crystal & symmetry & system & theory & result \\
\hline
zincite (zinc monoxide) & - & (11-20)-plane biaxial strain: -0.8% & r²SCAN & (11-20) out-of-plane strain 1.009 % \\
monoclinic Ag2 Ba2 O3 & C2/m & - & GGA-PBEsol & VRH shear modulus G 17.36 GPa; isotropic Young's modulus in the Voigt–Reuss–Hill (VRH) scheme 46.67 GPa; highest Γ-point phonon frequency of the simulation cell 612.4 cm-1; Hill-averaged Poisson ratio 0.345; vL (polycrystal) 3.556 km/s; transverse elastic wave velocity in the polycrystal 1.731 km/s \\
orthorhombic Sc3 Sn1 Te2 & Immm & - & r²SCAN & density 5.496 g/cm^3; average nearest-neighbor distance 2.906 Å; unit cell dimension a 4.168 Å; unit-cell parameter b 5.877 Å; lattice constant c 12.55 Å; ⟨dNN⟩ (Sn site, 6-fold coordination) 2.894 Å \\
Ga3AlP2N2 & Cmm2 & - & HSE & calculated band gap Eg 0.45 eV \\
orthorhombic Ag1 Te2 Y1 & P2_12_12_1 & - & optB88-vdW & calculated band gap Eg 0.71 eV \\
orthorhombic Al1 Ga1 N6 Sc4 & Amm2 & - & PET-OMat-S (machine-learned potential) & lowest optical phonon frequency at Γ (imaginary shown as negative) -74.05 cm-1 \\
CuGaTe2 & Cm & - & PET-OMAD-S (machine-learned potential) & volume 27.1 A^3/atom \\
tetragonal Ru1 Ti3 Zn4 & P4/mmm & - & HSE & electronic density of states near the Fermi level (within about 0.2 eV) 0.617 states/eV per atom \\